aluminum antimonide (F-43m), cleavage along the (100) plane, fracture surfaces ending in Al and Sb layers respectively, originally 1.54 Å apart; PBEsol on rescaled r²SCAN geometries (remark: not checked against measurements; the clean faces are a reconstruction, which may need heat to form; may depend on the slab's thickness); relaxed W_sep (1×1 cell, total for the two surfaces): 2.48 J m-2